Simulation summary

AlC₂PbTi₄ [P6₃/mmc]
functional: DFT (r2SCAN)
density: 6.32 g/cm³
energy above competing phases: 28 meV/atom
cohesive energy: 5.75 eV/atom
states at Fermi level: 0.35 per eV per atom

Ba₂₄LaO₂₅ [C2]
functional: DFT (r2SCAN)
density: 5.83 g/cm³
energy above competing phases: 66 meV/atom
cohesive energy: 5.19 eV/atom

Al₁₈Hf₃MgZn₂ [Pmmm]
functional: DFT (r2SCAN)
density: 4.94 g/cm³
energy above competing phases: 45 meV/atom
cohesive energy: 3.88 eV/atom
states at Fermi level: 0.32 per eV per atom

Ti2ZnAl [P4/mmm]
functional: DFT-PBEsol
density: 5.11 g/cm³
energy above competing phases: -2 meV/atom
states at Fermi level: 0.92 per eV per atom

GaThO [R-3m]
functional: DFT-PBEsol
density: 9.01 g/cm³
energy above competing phases: 299 meV/atom
states at Fermi level: 0.48 per eV per atom

Br₅Mg₂PZn₂ [P2₁/m]
functional: DFT (r2SCAN)
density: 4.03 g/cm³
energy above competing phases: 52 meV/atom
cohesive energy: 2.85 eV/atom

Ni2PtB3 [Cmcm]
functional: DFT (r2SCAN)
density: 10.69 g/cm³
energy above competing phases: 166 meV/atom
cohesive energy: 5.66 eV/atom
states at Fermi level: 0.29 per eV per atom

CuRb₂Se₄Ta [Fddd]
functional: r2SCAN+rVV10
density: 5.03 g/cm³
energy above competing phases: 8 meV/atom
cohesive energy: 4.22 eV/atom

Br₂Cd₃Te₂ [P-4m2]
functional: r2SCAN+rVV10
density: 5.36 g/cm³
energy above competing phases: 54 meV/atom
cohesive energy: 2.40 eV/atom

CdO₅Se₂ [P2₁/c]
functional: r2SCAN+rVV10
density: 4.83 g/cm³
energy above competing phases: 56 meV/atom
cohesive energy: 3.58 eV/atom

CuScHf3Ge4Se12 [R3m]
functional: r2SCAN+D4
density: 6.07 g/cm³
energy above competing phases: 34 meV/atom

YbY2HfSe6 [R3]
functional: DFT (r2SCAN)
density: 6.05 g/cm³
energy above competing phases: 63 meV/atom
cohesive energy: 5.14 eV/atom

O₅SnTh₂ [P2₁/m]
functional: DFT (r2SCAN)
density: 8.49 g/cm³
cohesive energy: 7.13 eV/atom

Sr3Ca3RhPd2 [P-62m]
functional: BEEF-vdW
density: 4.31 g/cm³
states at Fermi level: 0.42 per eV per atom

AgGaSTe [Cc]
functional: r2SCAN+rVV10
density: 5.53 g/cm³
energy above competing phases: 27 meV/atom
cohesive energy: 3.38 eV/atom

LuOs₃ReTa₃ [R-3m]
functional: DFT (r2SCAN)
density: 18.63 g/cm³
energy above competing phases: 86 meV/atom
cohesive energy: 7.89 eV/atom
states at Fermi level: 0.36 per eV per atom

BaSrTa2O7 [Immm]
functional: DFT (r2SCAN)
density: 7.31 g/cm³
energy above competing phases: -12 meV/atom
cohesive energy: 6.93 eV/atom

Hf₂HgN₂Sc [P-3m1]
functional: DFT (r2SCAN)
density: 11.79 g/cm³
cohesive energy: 5.90 eV/atom
states at Fermi level: 0.32 per eV per atom

cubic O₃Y₂, no spin
functional: DFT (r2SCAN)
density: 5.02 g/cm³
cohesive energy: 7.22 eV/atom
experiment: O3Y2 (Ia-3): cohesive energy = 7.257 eV per atom (heats of formation); O3Y2 (bcc, Ia-3): density = 5.03 g/cm³

AgCuMgSeSiTe₃ [P1]
functional: r2SCAN+rVV10
density: 5.19 g/cm³
energy above competing phases: 62 meV/atom
cohesive energy: 3.40 eV/atom

Al₅LaO₁₂Y₂ [I4₁/acd]
functional: DFT (r2SCAN)
density: 4.77 g/cm³
energy above competing phases: 33 meV/atom
cohesive energy: 6.74 eV/atom

AlGaN₂₂P₁₂ [Pm]
functional: r2SCAN+rVV10
density: 3.64 g/cm³
energy above competing phases: -2 meV/atom
cohesive energy: 4.89 eV/atom

Cu₂HgSSnTe₃ [Cm]
functional: r2SCAN+rVV10
density: 6.53 g/cm³
energy above competing phases: 35 meV/atom
cohesive energy: 3.08 eV/atom

In7AlP8 [F-43m]
functional: r2SCAN+rVV10
density: 4.52 g/cm³
energy above competing phases: 9 meV/atom
cohesive energy: 3.56 eV/atom